Simulation summary

Pb$_{2}$SiTeSe$_{3}$ in #11 by HSE => theoretical band gap E$_{g}$ 1.6 eV